Q: What does r²SCAN give for a (100) film of RuAl8 (about 13 Å thick ({110} on the underlying cubic axes), with Co for the outermost Al)?
A: The magnetic moment is 0.42 μB/atom.

Task: estimate the PBEsol+SOC result for the (100) surface of Fr2MoOCl5 (I4mm) (7.3 Å film).
Answer: magnetic moment 0.11 μB/atom

Task: estimate the rVV10 result for a sheet of VCl$_3$ (C2/m) (1L).
Answer: magnetic moment 0.50 μB/atom

Q: What does r²SCAN give for TiCo$_3$Al$_2$ (Cmmm)?
A: The magnetic moment is 0.21 μB/atom.